First-principles data

Within r2SCAN with semicore states, a Ga atom (bonded to 5 O at 1.86 to 2.04 Å) in amorphous gallium-zinc oxide (2:1 Ga:Zn) (melt-quench model no. 1, without defects) (remark: such values missed their lab check; a learned potential made the glass) is found to have a nuclear quadrupole coupling constant C_Q of ⁷¹Ga of -12.2 MHz.

Within HSE06 on r2SCAN geometries, a Ga atom (bonded to 4 O; 3.18 Å from the defect) at an O vacancy (charge +2; the missing O was bonded to 1 In, 1 Ga and 1 Zn; nearest metals Zn at 2.2 Å, Ga at 2.5 Å, In at 2.7 Å, Ga at 3.2 Å and In at 3.4 Å) in a-InGaZnO4 model prepared by cooling at 3 K/ps (remark: such values missed their lab check; a learned potential made the glass) is found to have a nuclear quadrupole coupling constant C_Q of ⁷¹Ga of 19.2 MHz.

Within HSE06 on r2SCAN geometries, a Ga atom (bonded to 4 O at 1.83 to 1.90 Å) in amorphous Ga2O3 (a-Ga2O3) (melt-quench model no. 4, without defects) (remark: such values missed their lab check; a learned potential made the glass) is found to have a nuclear quadrupole coupling constant C_Q of ⁷¹Ga of 14.0 MHz.

A Ga atom (bonded to 4 O; 3.69 Å from the defect) at interstitial H (charge -1; as a hydroxyl; nearest metals In at 2.7 Å, In at 2.7 Å, In at 2.7 Å, Ga at 2.8 Å and In at 3.2 Å) in amorphous indium-gallium oxide (3:1 In:Ga) was studied in r2SCAN (remark: such values missed their lab check; a learned potential made the glass; metals trap two of the electrons, and in HSE06 such forms are almost never as stable as charge +1; includes a lasting rearrangement of the glass), where its nuclear quadrupole coupling constant C_Q of ⁷¹Ga equals 11.6 MHz and its quadrupole asymmetry parameter η equals 0.48.

Within HSE06 on r2SCAN geometries, a Ga atom (bonded to 5 O at 1.85 to 2.08 Å) in amorphous In-Ga-Zn oxide (In:Ga:Zn = 1:4:1) (defect-free, quenched sample 1) (remark: such values missed their lab check; a learned potential made the glass) is found to have a nuclear quadrupole coupling constant C_Q of ⁷¹Ga of -13.2 MHz.

Within r2SCAN, a Ga atom (bonded to 4 O; 3.67 Å from the defect) at an O vacancy holding one H (charge -1; as H on metal; the missing O was bonded to 3 Ga; nearest metals Ga at 1.4 Å, In at 2.1 Å, Zn at 2.4 Å, Ga at 3.3 Å and Ga at 3.4 Å) in a-InGaZnO (In:Ga:Zn = 1:3:2) (remark: such values missed their lab check; a learned potential made the glass; metals trap two of the electrons, and in HSE06 such forms are almost never as stable as charge +1) is found to have a nuclear quadrupole coupling constant C_Q of ⁷¹Ga of -17.3 MHz and a quadrupole asymmetry parameter η of 0.70.

A Ga atom (bonded to 4 O at 1.83 to 1.85 Å) in a-InGaZnO (In:Ga:Zn = 1:1:2) (melt-quench model no. 3, without defects) was studied in LAK on r2SCAN geometries (remark: such values missed their lab check; a learned potential made the glass), where its nuclear quadrupole coupling constant C_Q of ⁷¹Ga equals 6.2 MHz.

Within LAK on r2SCAN geometries, a Ga atom (bonded to 4 O; 2.43 Å from the defect) at interstitial H (charge -1; as a hydroxyl; nearest metals Ga at 2.4 Å, In at 2.5 Å, In at 2.6 Å, Zn at 2.7 Å and In at 3.0 Å) in amorphous In-Ga-Zn oxide (In:Ga:Zn = 2:1:1) (remark: such values missed their lab check; a learned potential made the glass; it may ionize in a larger cell; metals trap two of the electrons, and in HSE06 such forms are almost never as stable as charge +1) is found to have a nuclear quadrupole coupling constant C_Q of ⁷¹Ga of 13.5 MHz.

Within r2SCAN, a Ga atom (bonded to 4 O; 2.71 Å from the defect) at an O vacancy holding one H (charge -1; as H on metal; the missing O was bonded to 3 In and 1 Ga; nearest metals In at 1.6 Å, In at 1.7 Å, In at 2.5 Å, In at 3.3 Å and In at 3.4 Å) in amorphous In-Ga-Zn oxide (In:Ga:Zn = 4:1:1) (remark: such values missed their lab check; a learned potential made the glass; it may ionize in a larger cell; metals trap two of the electrons, and in HSE06 such forms are almost never as stable as charge +1) is found to have a nuclear quadrupole coupling constant C_Q of ⁷¹Ga of 22.0 MHz and a quadrupole asymmetry parameter η of 0.30.

A Ga atom (bonded to 4 O; to 5 O without the defect; 2.18 Å from the defect) at an O vacancy holding one H (charge +1; as H on metal; the missing O was bonded to 3 Ga; nearest metals Ga at 1.8 Å, Ga at 1.8 Å, Ga at 2.2 Å, Ga at 3.5 Å and Ga at 3.9 Å) in amorphous indium-gallium oxide (1:5 In:Ga) was studied in HSE06 on r2SCAN geometries (remark: such values missed their lab check; a learned potential made the glass; the sign means little, as η is near 1), where its nuclear quadrupole coupling constant C_Q of ⁷¹Ga equals 11.0 MHz.

A Ga atom (with a share of the trapped electrons; neighbours O at 1.84, 1.94 and 2.07 Å; nearest metal Ga at 2.45 Å; 1.44 Å from the defect) at an O vacancy (charge 0; the missing O was bonded to 1 In and 2 Ga; nearest metals Ga at 1.4 Å, Ga at 1.6 Å, In at 2.6 Å, In at 3.8 Å and In at 3.9 Å) in amorphous In-Ga oxide (In:Ga = 1:1) was studied in r2SCAN (remark: such values missed their lab check; a learned potential made the glass), where its nuclear quadrupole coupling constant C_Q of ⁷¹Ga equals -38.7 MHz and its quadrupole asymmetry parameter η equals 0.59.

Within HSE06 on r2SCAN geometries, a Ga atom (bonded to 4 O at 1.85 to 1.90 Å) in a-InGaZnO (In:Ga:Zn = 1:1:4) (melt-quench model no. 2, without defects) (remark: such values missed their lab check; a learned potential made the glass) is found to have a nuclear quadrupole coupling constant C_Q of ⁷¹Ga of 21.4 MHz.